orthorhombic CdMg [Pmma]
functional: r2SCAN
bulk modulus: 51 GPa

tetragonal AlPt4Sc [P4/mmm]
functional: r2SCAN
shear modulus: 92.7 GPa